DFT results

Task: estimate the r²SCAN result for Y3PrS6 [P2_1/m, No. 11].
Answer: electron mass (along b) 0.43 m_e, electron mass (at 10° from the normal to the ab plane) 0.93 m_e and electron mass (at 10° from a) 1.5 m_e

Q: What does r²SCAN give for AuHfB [Cmcm, No. 63]?
A: The reflectance (450 nm) is 43 %, the reflectance (550 nm) is 45 %, the reflectance (633 nm) is 51 % and the reflectance (650 nm) is 51 %.